With DD-PBE0 on r2SCAN geometries, we obtain for an extra La atom in amorphous GeO2 (Fermi level at mid-gap) (remark: not checked against measurements; a learned potential made the glass) a lowest-energy charge state of 3 e.
Calculations on a single Ge impurity in porous organosilicate glass (SiCOH) with methyl groups numbering two-thirds of the Si atoms (EF = (E_VBM + E_CBM)/2) with HSE06 on r2SCAN geometries (remark: not checked against measurements; the glass is a bond-switching model; no lower charge was tried) yield a lowest-energy charge state of 0.00 e.
Calculations on one extra Sn atom in carbon-doped silicon oxide (SiCOH) with a 1:3 methyl-to-Si ratio (EF = (E_VBM + E_CBM)/2) with HSE06 on r2SCAN geometries (remark: not checked against measurements; the glass is a bond-switching model; a higher charge may be more stable; no lower charge was tried) yield a lowest-energy charge state of 1 e.
Calculations on an extra Sc atom in organosilicate glass (SiCOH) with one methyl group to three Si (Fermi level at mid-gap) with DD-PBE0 on r2SCAN geometries (remark: not checked against measurements; the glass is a bond-switching model; a higher charge may be more stable) yield a lowest-energy charge state of 1 e.
With HSE06 on r2SCAN geometries, we obtain for interstitial Al at the core of the 90° Shockley partial dislocation with C core atoms in SiC [F-43m] (Burgers vector 1/6⟨112⟩, line along ⟨110⟩, glide plane (111), core structure: glide set, with the double-period reconstruction, one defect per 12.3 Å of line) (remark: not checked against measurements) a most stable charge state at the dislocation core with the Fermi level at mid-gap of 1 e, an equilibrium charge state q in the bulk for EF = E_VBM + Eg/2 of 3 e, an ε(+3/+1) − E_VBM,bulk at the core of 0.75 eV and an ε(+1/-1) − E_VBM,bulk at the core of 2.06 eV.
With DFT (r2SCAN), we obtain for an extra Ni atom in amorphous LaAlO3 (Fermi level at mid-gap) (remark: not checked against measurements; a learned potential made the glass) a lowest-energy charge state of 2 e.
With HSE06 on r2SCAN geometries, we obtain for Fe on Al's site at the As core of the 90° Shockley partial in AlAs [F-43m] (Burgers vector 1/6⟨112⟩, line along ⟨110⟩, glide plane (111), core structure: glide set, with the double-period reconstruction, one defect per 16.1 Å of line) (remark: not checked against measurements) a most stable charge state at the dislocation core with the Fermi level at mid-gap of -1 e, an equilibrium charge state q in the bulk for EF = E_VBM + Eg/2 of -1 e and an ε(0/-1) − E_VBM in the bulk of 0.82 eV.
Calculations on an excess Na atom in non-crystalline Sc2O3 (EF = (E_VBM + E_CBM)/2) with DFT (r2SCAN) (remark: not checked against measurements; a learned potential made the glass) yield a lowest-energy charge state of 1 e.
With PBEsol on r2SCAN geometries, we obtain for W interstitial in carbon-doped oxide (SiCOH) with CH3:Si = 2:3 (EF = (E_VBM + E_CBM)/2) (remark: not checked against measurements; the glass is a bond-switching model; a higher charge may be more stable; no lower charge was tried; this method may prefer other sites) a lowest-energy charge state of 0.00 e.
Calculations on Ge on B's site at the As core of the 30° Shockley partial in BAs [F-43m] (Burgers vector 1/6⟨112⟩, line along ⟨110⟩, glide plane (111), core structure: glide set, with its core atoms paired along the line, one defect per 13.5 Å of line) with HSE06 on r2SCAN geometries (remark: not checked against measurements) yield a most stable charge state at the dislocation core with the Fermi level at mid-gap of -1 e and an equilibrium charge state q in the bulk for EF = E_VBM + Eg/2 of 1 e.